At the PET-OMAD-S (machine-learned potential) level, TiVW₂ (F4̄3m, #216) shows a volume per atom of 15.0 Å³/atom.